Calculations on the product complex of the gas-phase protolysis Mo(N(CH3)2)4 + HCOOH → Mo(N(CH3)2)3(HCOO) + HN(CH3)2 (singlet) with ωB97M-V//ωB97X-D3(BJ) (remark: not checked against measurements) yield an enthalpy at 298 K with respect to the infinitely separated reactants of -116.7 kJ mol⁻¹. With ωB97M-V//ωB97X-D3(BJ), we obtain for the reactant complex of the gas-phase protolysis Ta((CH3)3CN)(N(CH3)2)3 + (CH3)3CNH2 → Ta((CH3)3CNH)((CH3)3CN)(N(CH3)2)2 + HN(CH3)2 (multiplicity = 1) (remark: not checked against measurements) an enthalpy at 298 K with respect to the infinitely separated reactants of -41.0 kJ mol⁻¹. With PBE0-D3(BJ)//ωB97X-D3(BJ), we obtain for the product complex of the gas-phase ligand exchange AlH(C2H5)2 + AlH3 → AlH2(C2H5) + AlH2(C2H5) (singlet) (remark: not checked against measurements) an enthalpy at 298 K with respect to the infinitely separated reactants of -156.3 kJ mol⁻¹. With PW6B95-D3(BJ)//ωB97X-D3(BJ), we obtain for the pre-reaction complex of the gas-phase protolysis RuF₅ + HCOOH → Ru(HCOO)F₄ + HF (S = 3/2) (remark: not checked against measurements) an enthalpy at 298 K with respect to the infinitely separated reactants of -161.7 kJ mol⁻¹. With PBE0-D3(BJ)//ωB97X-D3(BJ), we obtain for the reactant complex of the gas-phase protolysis RhCl3 + CH3CH(CH3)OH → Rh(CH3CH(CH3)O)Cl2 + HCl (singlet) (remark: not checked against measurements; a ground state's spin is unsure) an enthalpy at 298 K with respect to the infinitely separated reactants of -109.0 kJ mol⁻¹. Calculations on the pre-reaction complex of the gas-phase protolysis PtF₆ + H₂O₂ → Pt(OOH)F₅ + HF (triplet spin state) with PBE0-D3(BJ)//ωB97X-D3(BJ) (remark: not checked against measurements; strong spin-orbit coupling is left out) yield an enthalpy at 298 K with respect to the infinitely separated reactants of -221.9 kJ mol⁻¹. With r2SCAN-D4//ωB97X-D3(BJ), we obtain for the product complex of the gas-phase protolysis Ir(acac)3 + HI → Ir(acac)2I + Hacac (singlet; Hacac: acetylacetone (enol), acac: acetylacetonate) (remark: not checked against measurements) an enthalpy at 298 K with respect to the infinitely separated reactants of -46.5 kJ mol⁻¹. Calculations on the product complex of the gas-phase ligand exchange Pt(acac)2 + SiH2Cl2 → PtH(acac) + SiHCl2OC(CH3)(CHC(CH3)(O)) (singlet; acac: acetylacetonate) with ωB97M-V//ωB97X-D3(BJ) (remark: not checked against measurements) yield an enthalpy at 298 K with respect to the infinitely separated reactants of -80.3 kJ mol⁻¹. With PW6B95-D3(BJ)//ωB97X-D3(BJ), we obtain for the reactant complex of the gas-phase abstraction Rh(Me-amd)(CO)2 + CH3 → Rh(CH3NC(CH2)NCH3)(CO)2 + CH4 (doublet; Me-amd: N,N'-dimethylacetamidinate) (remark: not checked against measurements) an enthalpy at 298 K with respect to the infinitely separated reactants of -6.0 kJ mol⁻¹. Calculations on an intermediate of the gas-phase oxidative addition RuCl4 + N2H4 → Ru(NH2)2Cl4 (singlet, with both the old and the new bonds) with PW6B95-D3(BJ)//ωB97X-D3(BJ) (remark: not checked against measurements; a ground state's spin is unsure; spin-contaminated) yield an enthalpy at 298 K with respect to the infinitely separated reactants of -112.4 kJ mol⁻¹. With ωB97M-V//ωB97X-D3(BJ), we obtain for the encounter complex of TaI₅ and (CH₃)₃CNH₂ in the gas-phase protolysis yielding Ta((CH₃)₃CNH)I4 and HI (multiplicity = 1) (remark: not checked against measurements) an enthalpy at 298 K with respect to the infinitely separated reactants of -112.8 kJ mol⁻¹. With PBE0-D3(BJ)//ωB97X-D3(BJ), we obtain for the pre-reaction complex of the gas-phase protolysis RhCl₃F₃ + HCl → RhCl₄F₂ + HF (S = 3/2) (remark: not checked against measurements; a ground state's spin is unsure; a species has a lower, rearranged form) an enthalpy at 298 K with respect to the infinitely separated reactants of -66.3 kJ mol⁻¹. Calculations on the reactant complex of the gas-phase ligand exchange Ir(Me-amd)(CO)2 + Zn(C2H5)2 → Ir(C2H5)(CO)2 + Zn(Me-amd)(C2H5) (singlet; Me-amd: N,N'-dimethylacetamidinate) with r2SCAN-D4//ωB97X-D3(BJ) (remark: not checked against measurements) yield an enthalpy at 298 K with respect to the infinitely separated reactants of -47.1 kJ mol⁻¹. Calculations on the post-reactive complex in the gas-phase reaction of WOF₃I with HI to give WOF₂I₂ and HF (multiplicity = 1) with PW6B95-D3(BJ)//ωB97X-D3(BJ) (remark: not checked against measurements) yield an enthalpy at 298 K with respect to the infinitely separated reactants of -7.1 kJ mol⁻¹. Calculations on the pre-reaction complex of the gas-phase protolysis MoO₂(CH₃O)Cl + CH₃OH → MoO₂(CH₃O)₂ + HCl (multiplicity = 1) with PW6B95-D3(BJ)//ωB97X-D3(BJ) (remark: not checked against measurements) yield an enthalpy at 298 K with respect to the infinitely separated reactants of -40.9 kJ mol⁻¹. Calculations on the reactant complex of the gas-phase reaction MoO2(acac)2 + cyclo[NHSiH2NHSiH2] → MoO2(cyclo[NSiH2NHSiH2])(acac) + Hacac (singlet; second reactant: a molecular model of a silazane ring of two Si; surface modeled: silicon nitride; Hacac: acetylacetone (enol), acac: acetylacetonate) with PW6B95-D3(BJ)//ωB97X-D3(BJ) (remark: not checked against measurements; a structure keeps a stray imaginary mode) yield an enthalpy at 298 K with respect to the infinitely separated reactants of -35.7 kJ mol⁻¹. With ωB97M-V//ωB97X-D3(BJ), we obtain for the pre-reaction complex of the gas-phase protolysis TaI₅ + H₂O₂ → Ta(OOH)I₄ + HI (multiplicity = 1) (remark: not checked against measurements) an enthalpy at 298 K with respect to the infinitely separated reactants of -63.7 kJ mol⁻¹. Calculations on the product complex for the gas-phase ligand-exchange reaction SnCl₂ + AlH(CH₃)₂ → SnHCl + Al(CH₃)₂Cl (multiplicity = 1) with PW6B95-D3(BJ)//ωB97X-D3(BJ) (remark: not checked against measurements) yield an enthalpy at 298 K with respect to the infinitely separated reactants of -148.3 kJ mol⁻¹. Calculations on the reactant complex of the gas-phase insertion SiH2I2 + SiHCl → SiH2ClSiHI2 (singlet) with PW6B95-D3(BJ)//ωB97X-D3(BJ) (remark: not checked against measurements) yield an enthalpy at 298 K with respect to the infinitely separated reactants of -37.5 kJ mol⁻¹. Calculations on the pre-reaction complex of the gas-phase protolysis Ta(OH)₂Br₃ + H₂O → Ta(OH)₃Br₂ + HBr (multiplicity = 1) with r2SCAN-D4//ωB97X-D3(BJ) (remark: not checked against measurements) yield an enthalpy at 298 K with respect to the infinitely separated reactants of -67.1 kJ mol⁻¹. Calculations on the reactant complex of the gas-phase abstraction Ti(CH3)2Cp2 + H → Ti(CH2)(CH3)Cp2 + H2 (spin-1/2 state) with r2SCAN-D4//ωB97X-D3(BJ) (remark: not checked against measurements) yield an enthalpy at 298 K with respect to the infinitely separated reactants of -2.2 kJ mol⁻¹. With ωB97M-V//ωB97X-D3(BJ), we obtain for the precursor complex in the gas-phase ligand metathesis of ReCl₅ with SiH₃N(CH₃)₂ yielding Re(N(CH₃)₂)Cl₄ and SiH₃Cl (triplet spin state) (remark: not checked against measurements; strong spin-orbit coupling is left out) an enthalpy at 298 K with respect to the infinitely separated reactants of -83.1 kJ mol⁻¹. Calculations on the reactant complex of the gas-phase abstraction Cu(Me-amd) + O → Cu(CH3NC(CH3)NCH2) + OH (triplet; Me-amd: N,N'-dimethylacetamidinate) with PW6B95-D3(BJ)//ωB97X-D3(BJ) (remark: not checked against measurements) yield an enthalpy at 298 K with respect to the infinitely separated reactants of -256.1 kJ mol⁻¹. Calculations on the product complex of the gas-phase ligand exchange Nb(C2H5)F4 + Zn(C2H5)2 → Nb(C2H5)2F3 + Zn(C2H5)F (singlet) with PBE0-D3(BJ)//ωB97X-D3(BJ) (remark: not checked against measurements) yield an enthalpy at 298 K with respect to the infinitely separated reactants of -29.2 kJ mol⁻¹.